Computed values

| Compound | Symmetry | Case | Theory | Remark | Vertical photoluminescence energy for electron capture at charge +1 [eV] | Vertical defect-to-conduction-band transition energy, initial charge 0 [eV] |
|---|---|---|---|---|---|---|
| monoclinic HfO2 | P21/c | Ti on Hf's site next to a vacancy of O, on the O site with 3 Hf neighbours at a mean 2.08 Å, net spin 1 μB at charge +1 and 2 μB at charge 0 | HISS | such values missed their lab check | 0.62 | 3.02 |